First-principles data

formula, space group, system, functional, remark, result
IrGe₂, Fm3̄m, "(110) slab, 4.2 Å thin film", LDA, -, electronic DOS in a window of about ±0.2 eV centered on the Fermi energy 0.592 states/eV per atom
Sn₂Si₃C₄Ge, Imm2, "(010) slab, 6.9 Å thin film", PBEsol, -, electronic DOS in a window of about ±0.2 eV centered on the Fermi energy 0.254 states/eV per atom
SrLa₄Se₅, I4/mmm, "(110) slab, 9.1 Å thin film", HSEsol, -, electronic DOS in a window of about ±0.2 eV centered on the Fermi energy 0.375 states/eV per atom
ScIrCoIn, F4̄3m, "(110) slab, 8.9 Å thin film", LDA, -, electronic DOS in a window of about ±0.2 eV centered on the Fermi energy 0.826 states/eV per atom
ScHf₂Zr₄, R3̄m, "(112̄0) slab, 7.9 Å thin film", r2SCAN, -, electronic DOS in a window of about ±0.2 eV centered on the Fermi energy 0.957 states/eV per atom
SrCaZn₂Sn₂, P3m1, -, r2SCAN, doubtful: it relaxed to a cell whose proportions differ from the given one's by over 8%, electronic DOS in a window of about ±0.2 eV centered on the Fermi energy 0.175 states/eV per atom; Voigt–Reuss–Hill shear modulus 34.60 GPa; Hill-averaged Young's modulus 82.42 GPa; c11 122.3 GPa; c12 29.21 GPa; c13 21.56 GPa
MgScAu2, Fm-3m, "(110) surface, 11.7 Å film", HSE06, doubtful, electronic DOS in a window of about ±0.2 eV centered on the Fermi energy 0.433 states/eV per atom
Hf₅C₄N, I4/m, "(001) slab, 6.9 Å thin film", optPBE-vdW, -, electronic DOS in a window of about ±0.2 eV centered on the Fermi energy 0.188 states/eV per atom
AgAuPdSn, F-43m, "(110) surface, 18.4 Å film", rev-vdW-DF2, -, electronic DOS in a window of about ±0.2 eV centered on the Fermi energy 0.377 states/eV per atom
Rh₅InAl₄, P4/mmm, "(110) slab, 8.4 Å thin film", LDA, -, electronic DOS in a window of about ±0.2 eV centered on the Fermi energy 0.457 states/eV per atom
MgZrSn, P4/nmm, "(100) surface, 10.2 Å film", HSE06, -, electronic DOS in a window of about ±0.2 eV centered on the Fermi energy 0.481 states/eV per atom
Ce₂Si₇, Cmmm, -, r2SCAN+SOC, -, electronic DOS in a window of about ±0.2 eV centered on the Fermi energy 0.815 states/eV per atom
SrCaInN, Cmcm, "(001) surface, 9.9 Å film", LDA, -, electronic DOS in a window of about ±0.2 eV centered on the Fermi energy 0.505 states/eV per atom
Sc2CuGa2, P4/mbm, "(100) surface, 6.4 Å film", PBEsol, -, electronic DOS in a window of about ±0.2 eV centered on the Fermi energy 0.979 states/eV per atom
Zr₃TaC₂N₂, R3̄m, "(112̄0) slab, 8.0 Å thin film", r2SCAN+SOC, -, electronic DOS in a window of about ±0.2 eV centered on the Fermi energy 0.386 states/eV per atom
Rh5Al, -, "(101) film, about 11 Å thick ({331} on the underlying cubic axes), with Co for the outermost Rh", HSEsol, -, electronic DOS in a window of about ±0.2 eV centered on the Fermi energy 0.555 states/eV per atom; spin polarization ratio near the Fermi energy -5.62 %; largest single-site spin moment (m_max) 2.393 Bohr magnetons